DFT results

Crystal	Space group	System	Method	Remark	Result
Br$_2$Li$_5$N	No. 71	point defect $\mathrm{N_{Br}}$ (q = 0), 40-atom cell	DFT-HSE06	-	theoretical highest occupied to lowest unoccupied eigenvalue gap 1.409 eV; net magnetic moment of the simulation cell (spin only) 2 μB; maximum local spin moment 0.731 μB
Ca$_2$CuP$_3$Pt$_7$	No. 119	point defect $\mathrm{V_{P}}$ (q = 0) (5-fold site), 26-atom cell	DFT-PBEsol	doubtful: the cell's symmetry or starting geometry may have kept it from a lower structure	mean density of states in a window of roughly ±0.4 eV centred on E$_F$ 0.527 states/eV per atom
AgCo$_3$	No. 187	point defect $\mathrm{Mg_{Ag}}$, 1 in 9	PBEsol+DMFT	-	largest long-lived d-shell local moment in the paramagnetic state 1.099 μB; largest equal-time local magnetic moment of any d shell 1.718 μB
Ti3Zn2O	-	(001) film, about 8 Å thick (on the ordered crystal's own axes)	DFT-HSE06	-	mean density of states in a window of roughly ±0.2 eV centred on E$_F$ 0.434 states/eV per atom